Calculated properties

wurtzite GaN (P63mc), Zn on Ga's site next to Zn on Ga's site, charge 0, spin 1, about Cs symmetry, nucleus: Ga with 4 N at 1.93 to 1.94 Å, 1.93 Å from the atom with the most spin by HSE06 (remark: probably depends on the cell's size; the isotropic part lacks core polarization) => ⁶⁹Ga A-tensor eigenvalue of least magnitude -62.5 MHz, ⁶⁹Ga principal hyperfine coupling constant (second largest in magnitude) -65.3 MHz, gallium-69 hyperfine parameter along the principal axis of strongest coupling -67.1 MHz